First-principles data

At the HSE12s level, Sn4AuCuMg2Ba4 (Imm2) shows a near-Fermi-level density of states (DOS, window half-width ≈ 0.4 eV) of 0.661 states/eV per atom. At the MGGAC level, potassium metagallate (P-3m1) (remark: doubtful) shows a hole eff. mass (directional harmonic avg.) of 1.355 m₀. According to r²SCAN+SOC, AlNb2Ta (P4/mmm) has a near-Fermi-level density of states (DOS, window half-width ≈ 0.2 eV) of 0.582 states/eV per atom. According to PBEsol, Ti5Nb (P-62m) (remark: doubtful: the cell is unstable against strain in DFT) has an elastic stiffness coefficient c11 of -203.5 GPa, an elastic stiffness coefficient c12 of 482.5 GPa, an elastic stiffness coefficient c13 of 96.11 GPa, an elastic stiffness coefficient c33 of 205.8 GPa and an elastic stiffness coefficient c44 of 18.49 GPa.